Simulation summary

Within rVV10, TiCoSn in F-43m, No. 216 is found to have a Ti spin magnetic moment ms of 0.24 Bohr magnetons and a Co spin magnetic moment ms of 0.34 Bohr magnetons.